At the Boltzmann equation in PET-OMat, on a structure that the potential relaxed and DFT didn't level, silver iron oxide (R$\bar{3}$m) (temperature: 300, grain: 50) shows a share of the lattice thermal conductivity that is tunnelling between modes at 300 K by the Boltzmann equation in a learned potential of 0.74 %, a share of the heat-carrying phonons' scattering that is by four-phonon collisions at 300 K by the Boltzmann equation in a learned potential of 15.9 %, a free path beyond which half of the heat is carried at 300 K by the Boltzmann equation in a learned potential of 52.0 nm, a lattice thermal conductivity along a at 300 K by the Boltzmann equation in a learned potential of 16.60 W/(m K), a lattice thermal conductivity along b at 300 K by the Boltzmann equation in a learned potential of 16.60 W/(m K) and a lattice thermal conductivity along c at 300 K by the Boltzmann equation in a learned potential of 25.80 W/(m K).
At the r2SCAN+U level, O4 Ta1 Ti1 (Cmmm) shows a volume of 11.5 Å³ per atom.